With r2SCAN meta-GGA, we obtain for Mn3Al2Hf (P4/mmm) (sheared by +3.6% between the [100] and [001] axes) (remark: without LO-TO splitting) a top optical phonon of 311 cm⁻¹. With rVV10, we obtain for ReSSe (C2/m) (remark: without LO-TO splitting) a top optical phonon of 331 cm⁻¹. With PET-MAD-S 1.6 (machine-learned potential), we obtain for Ba5SeS3Te (Cm) (remark: without LO-TO splitting) a top optical phonon of 203 cm⁻¹. Calculations on HfSr2O4 (Pbam) (+3% (001) biaxial strain, out-of-plane dimension fixed) with PET-OMat-S (machine-learned potential) (remark: without LO-TO splitting) yield a top optical phonon of 580 cm⁻¹. With DFT (PBEsol), we obtain for GaPdNb (I4mm) (remark: without LO-TO splitting) a top optical phonon of 245 cm⁻¹. Calculations on SrRh2B2N (I4/mmm) with optPBE-vdW (remark: without LO-TO splitting) yield a top optical phonon of 1150 cm⁻¹. With DFT (PBEsol), we obtain for In2B3AsBi4 (R3m) (remark: without LO-TO splitting) a top optical phonon of 591 cm⁻¹. Calculations on HgZn2STe2 (Imm2) with MACE-MPA-0 (machine-learned potential) (remark: without LO-TO splitting) yield a top optical phonon of 225 cm⁻¹. With SevenNet-0 (machine-learned potential), we obtain for Ga4Pb3CaO10 (P1) (remark: without LO-TO splitting) a top optical phonon of 692 cm⁻¹. Calculations on In2AlBAs4 (Amm2) (on the lattice of In2AlBP4) with HSE06 hybrid DFT (remark: without LO-TO splitting) yield a top optical phonon of 628 cm⁻¹. With DFT (PBEsol), we obtain for In3CuN2S2 (P-4m2) (remark: without LO-TO splitting) a top optical phonon of 501 cm⁻¹. With DFT-LDA, we obtain for ZnSc3S (Pm-3m) (remark: without LO-TO splitting) a top optical phonon of 558 cm⁻¹. Calculations on HfZrO4 (Pc) (+0.5% biaxial strain in the (001) plane) with DFT (PBEsol) (remark: without LO-TO splitting) yield a top optical phonon of 713 cm⁻¹. With r2SCAN meta-GGA, we obtain for Pt2Mn (Immm) (fixed VPt2 cell) (remark: without LO-TO splitting) a top optical phonon of 227 cm⁻¹. With DFT (PBEsol), we obtain for AgAlS2 (P3m1) (remark: without LO-TO splitting) a top optical phonon of 445 cm⁻¹. Calculations on ZnSb2Te (R3m) with rVV10 (remark: without LO-TO splitting) yield a top optical phonon of 187 cm⁻¹. With r2SCAN meta-GGA, we obtain for Mg6SSe2Te3 (Pm) (+2.4% biaxial strain parallel to (100)) (remark: without LO-TO splitting) a top optical phonon of 317 cm⁻¹. With r2SCAN+D3(BJ), we obtain for Ga5InTe3Se3 (Cm) (uniaxial strain ∥ [010]: -2%) (remark: without LO-TO splitting) a top optical phonon of 295 cm⁻¹. With DFT-LDA, we obtain for CdKRbO2 (I4mm) (remark: without LO-TO splitting) a top optical phonon of 650 cm⁻¹. Calculations on MgSr5S6 (C2/m) (uniaxial strain ∥ [010]: -1.2%) with r2SCAN meta-GGA (remark: without LO-TO splitting) yield a top optical phonon of 268 cm⁻¹. With HSE06 hybrid DFT, we obtain for FeLuBa2O6 (Fm-3m) (remark: not the ground state; without LO-TO splitting) a top optical phonon of 712 cm⁻¹. With HSE06 hybrid DFT, we obtain for ordered Hf0.5Ti0.5Al (P4/mmm) (remark: without LO-TO splitting) a top optical phonon of 313 cm⁻¹. Calculations on TaZr2SiC4 (P3m1) with r2SCAN meta-GGA (remark: without LO-TO splitting) yield a top optical phonon of 746 cm⁻¹. Calculations on TiHfSi2O8 (C222) (uniaxial strain ∥ [010]: -2.25%) with r2SCAN meta-GGA (remark: without LO-TO splitting) yield a top optical phonon of 914 cm⁻¹.